First-principles data

r2SCAN+rVV10+SOC gives MoWN4 (Pmm2) a mixing enthalpy with respect to P-6m2 MoN2 and P-6m2 WN2 of -1.783 meV atom⁻¹.